| Compound | Symmetry | System | Functional | Remark | Lowest optical phonon at the zone centre (negative if imaginary) [cm⁻¹] |
|---|---|---|---|---|---|
| Cd₂HgS₃ | Imm2 | -0.75% biaxial strain in the (001) plane | DFT (PBE) | - | 30.59 |
| Tl₂OsBr₆ | Fm-3m | on the lattice of K2OsBr6 | MACE-MPA-0 (machine-learned potential) | - | -36.91 |
| SnZnTe₂ | - | sheet, +3% biaxial strain in its plane | DFT (PBEsol) | - | 25.78 |
| Tl₃AsSe₃ | R3m | - | DFT (PBE) | - | 17.21 |
| CuAu-ordered InGaSb₂ | - | - | RPBE | - | 46.07 |
| Sc₂RuFeO₆ | R3 | - | CHGNet 0.3.0 (machine-learned potential) | - | 138.3 |
| cubic perovskite CsPbBr₃ | - | +4.5% shear strain between [110] and [001] | DFT (PBEsol) | - | -25.57 |
| VZn2Al | P4/mmm | - | PET-MAD-S 1.6 (machine-learned potential) | - | 166.6 |
| B1 GeC | - | +1.5% biaxial strain in the (001) plane | PET-OMat-S (machine-learned potential) | - | -36.86 |
| Ag₂S | Pn-3m | - | WC | - | -26.53 |
| NiCl₂ | - | sheet, +2.4% biaxial strain in its plane | DFT (r2SCAN) | - | 165.8 |
| Cu4NH | P-43m | +1.2% biaxial strain in the (001) plane | PET-OMat-S (machine-learned potential) | - | 58.47 |
| Cd2Hg2SeTe3 | Cm | - | PET-MAD-S 1.6+D3(BJ) (machine-learned potential) | - | 13.71 |
| RhCuAl₂ | P4/mmm | +1% biaxial strain in the (001) plane | DFT (PBEsol) | - | 129.8 |
| V₃Mn | Cmmm | - | PET-OMat-S (machine-learned potential) | - | 128.2 |
| Zn2HfSiO6 | R3 | - | MACE-MPA-0 (machine-learned potential) | - | 98.09 |
| B1 TiC | - | +2% uniaxial strain along [001], other dimensions held | DFT (PBE) | - | 465.2 |
| Na₄IrO₄ | I4/m | at 10 GPa | PET-OMAD-S (machine-learned potential) | - | 172.6 |
| Li₂AgAl | F-43m | on the lattice of Li2AgSn | PET-OMat-S (machine-learned potential) | - | 121.1 |
| fluorite-type Al₂Cu | Fm-3m | -1% biaxial strain in the (001) plane | EAM (force field) | - | 321.3 |
| Zn₂SSe | P6₃mc | +1% biaxial strain in the (0001) plane | Stillinger-Weber (force field) | - | 60.72 |
| CdI2-type MgI₂ | - | +1.6% biaxial strain in the (0001) plane, other dimensions held | optB88-vdW | - | 65.77 |
| Cr3SiO8 | Pmmm | - | PET-OMat-S (machine-learned potential) | - | 131.8 |
| γ-TiH | P42/mmc | +2.4% biaxial strain in the (001) plane | DFT (PBEsol) | - | 192.4 |
| MgGeN2 | R3m | -0.75% biaxial strain in the (0001) plane | PET-OMat-S (machine-learned potential) | - | 141.3 |
| marcasite-type RuAs₂ | Pnnm | -1.5% uniaxial strain along [010] | SevenNet-l3i5 (machine-learned potential) | - | 82.22 |
| MoSi2-type OsAl₂ | - | +1.6% biaxial strain in the (001) plane | DFT (PBEsol) | - | 235.7 |
| Sc5Al2N7 | C2/m | - | SevenNet-l3i5 (machine-learned potential) | - | -129.3 |
| AuAlSe₂ | - | sheet | MACE-MPA-0 (machine-learned potential) | doubtful: it relaxed to a cell whose proportions differ from the given one's by over 8% | 57.47 |
| GaY₅N₆ | P-6m2 | - | PET-OMat-S (machine-learned potential) | - | 77.30 |
| CdZnSeTe | Pmm2 | - | DFT (LDA) | - | 46.63 |
| SnGe2SiO8 | Cmmm | - | MACE-MPA-0 (machine-learned potential) | - | 160.8 |